Computed values

tetragonal Cd4 S1 Se4 Zn1 in I-4 was studied in Stillinger-Weber (force field), where its Voigt–Reuss–Hill shear modulus equals 32.85 GPa, its aggregate Young's modulus Y (VRH) equals 82.78 GPa, its elastic tensor component C11 equals 97.61 GPa, its elastic tensor component C12 equals 36.14 GPa, its elastic tensor component C13 equals 39.22 GPa and its elastic tensor component C33 equals 93.05 GPa.
In the lab, Bi2Se3 (R-3m) shows a Young's modulus of 58.6 GPa (film, polycrystalline, (00l)-textured, nanoindentation). Bi2Se3 in Cm was studied in SevenNet-0+D3(BJ) (machine-learned potential), where its Voigt–Reuss–Hill shear modulus equals 14.16 GPa, its aggregate Young's modulus Y (VRH) equals 38.28 GPa, its elastic tensor component C11 equals 63.82 GPa, its elastic tensor component C12 equals 36.02 GPa, its elastic tensor component C13 equals 31.93 GPa and its elastic tensor component C33 equals 60.01 GPa.
orthorhombic Rh1 Ta6 Zr2 in Immm was studied in PET-OMat-S (machine-learned potential), where its Voigt–Reuss–Hill shear modulus equals 30.59 GPa, its aggregate Young's modulus Y (VRH) equals 86.22 GPa, its ω_max(Γ) of the simulation cell equals 176.8 cm^-1, its formation energy referenced to the I4/mmm phases of Zr8Rh and Ta8Rh equals 103.1 meV/atom, its Hill-averaged Poisson ratio equals 0.409 and its longitudinal wave speed cL in a polycrystal equals 3.829 km/s.
Within EAM (force field), orthorhombic Co1 Ni4 Pd3 Pt1 in Fmm2 is found to have a Voigt–Reuss–Hill shear modulus of 53.88 GPa, an aggregate Young's modulus Y (VRH) of 146.9 GPa, an ω_max(Γ) of the simulation cell of 239.9 cm^-1, a formation energy referenced to the I4/mmm phases of CoPt4Ni4 and CoPd4Ni4 of 15.70 meV/atom, a Hill-averaged Poisson ratio of 0.364 and a longitudinal wave speed cL in a polycrystal of 4.629 km/s.
Within GGA-PBEsol, triclinic Ir1 Ni16 Rh1 Ta4 in P-1 is found to have a Voigt–Reuss–Hill shear modulus of 94.52 GPa, an aggregate Young's modulus Y (VRH) of 251.3 GPa, an ω_max(Γ) of the simulation cell of 271.2 cm^-1, a formation energy referenced to the C2/m phases of Ta2RhNi8 and Ta2IrNi8 of -0.216 meV/atom, a Hill-averaged Poisson ratio of 0.329 and a longitudinal wave speed cL in a polycrystal of 5.463 km/s.
monoclinic Ba2 S1 Se3 Zn2 in Pm was studied in MACE-MPA-0 (machine-learned potential), where its Voigt–Reuss–Hill shear modulus equals 10.63 GPa, its aggregate Young's modulus Y (VRH) equals 27.26 GPa, its ω_max(Γ) of the simulation cell equals 255.2 cm^-1, its formation energy referenced to the P42/m phases of BaZnSe2 and BaZnS2 equals 0.525 meV/atom, its Hill-averaged Poisson ratio equals 0.282 and its longitudinal wave speed cL in a polycrystal equals 2.997 km/s.
Within GGA-PBEsol, Sc7InN8 in P4/mmm is found to have a Voigt–Reuss–Hill shear modulus of 151.6 GPa, an aggregate Young's modulus Y (VRH) of 365.7 GPa, an elastic tensor component C11 of 423.1 GPa, an elastic tensor component C12 of 92.25 GPa and an elastic tensor component C13 of 112.9 GPa.
orthorhombic Cu2 Pb1 S4 Zn1 in Pmn21 was studied in PET-OMAD-S (machine-learned potential), where its Voigt–Reuss–Hill shear modulus equals 22.27 GPa, its aggregate Young's modulus Y (VRH) equals 60.25 GPa, its ω_max(Γ) of the simulation cell equals 317.1 cm^-1, its Hill-averaged Poisson ratio equals 0.353, its longitudinal wave speed cL in a polycrystal equals 4.241 km/s and its polycrystalline transverse sound velocity equals 2.023 km/s.
triclinic Hf3 In4 O12 in P1 was studied in MACE-MPA-0 (machine-learned potential), where its Voigt–Reuss–Hill shear modulus equals 68.11 GPa, its aggregate Young's modulus Y (VRH) equals 181.2 GPa, its ω_max(Γ) of the simulation cell equals 705.3 cm^-1, its Hill-averaged Poisson ratio equals 0.330, its longitudinal wave speed cL in a polycrystal equals 5.710 km/s and its polycrystalline transverse sound velocity equals 2.874 km/s.
MoNi5 in Cmmm was studied in PET-OMat-S (machine-learned potential), where its Voigt–Reuss–Hill shear modulus equals 93.78 GPa, its aggregate Young's modulus Y (VRH) equals 245.0 GPa, its Hill-averaged Poisson ratio equals 0.306, its longitudinal wave speed cL in a polycrystal equals 5.981 km/s, its polycrystalline transverse sound velocity equals 3.161 km/s and its θD from elastic constants equals 466.3 K.
Within MACE-MPA-0 (machine-learned potential), monoclinic B1 Ga2 Mn2 Y2 in C2/m is found to have a Voigt–Reuss–Hill shear modulus of 33.21 GPa, an aggregate Young's modulus Y (VRH) of 86.57 GPa, a Hill-averaged Poisson ratio of 0.303, a longitudinal wave speed cL in a polycrystal of 4.489 km/s, a polycrystalline transverse sound velocity of 2.385 km/s and a θD from elastic constants of 303.9 K.
Within MACE-MPA-0 (machine-learned potential), trigonal Co1 Ni2 Si5 W1 in P3m1 is found to have a Voigt–Reuss–Hill shear modulus of 54.09 GPa, an aggregate Young's modulus Y (VRH) of 146.9 GPa, an elastic tensor component C11 of 229.4 GPa, an elastic tensor component C12 of 132.7 GPa, an elastic tensor component C13 of 145.7 GPa and an elastic tensor component C33 of 251.8 GPa.
Within PET-OMat-S (machine-learned potential), triclinic Ru1 Sc5 in P-1 is found to have a Voigt–Reuss–Hill shear modulus of 30.08 GPa, an aggregate Young's modulus Y (VRH) of 77.53 GPa, a Hill-averaged Poisson ratio of 0.289, a longitudinal wave speed cL in a polycrystal of 4.984 km/s, a polycrystalline transverse sound velocity of 2.716 km/s and a θD from elastic constants of 321.3 K.
Within GGA-PBEsol, Ru2Co2CuAl5 in P4/mmm is found to have a Voigt–Reuss–Hill shear modulus of 107.6 GPa, an aggregate Young's modulus Y (VRH) of 270.3 GPa, an elastic tensor component C11 of 296.6 GPa, an elastic tensor component C12 of 126.5 GPa, an elastic tensor component C13 of 128.4 GPa and an elastic tensor component C33 of 303.6 GPa.
monoclinic Pt3 S5 Se1 in Cm was studied in rVV10, where its Voigt–Reuss–Hill shear modulus equals 34.77 GPa, its aggregate Young's modulus Y (VRH) equals 85.55 GPa and its Hill-averaged Poisson ratio equals 0.230.
Within PET-OMat-S (machine-learned potential), orthorhombic As1 B10 N8 P1 in C222 is found to have a Voigt–Reuss–Hill shear modulus of 225.8 GPa, an aggregate Young's modulus Y (VRH) of 535.8 GPa, an ω_max(Γ) of the simulation cell of 1115 cm^-1, a formation energy referenced to the I-4m2 phases of B5N4P and B5N4As of 0.687 meV/atom, a Hill-averaged Poisson ratio of 0.186 and a HV (empirical estimate) of 34.10 GPa.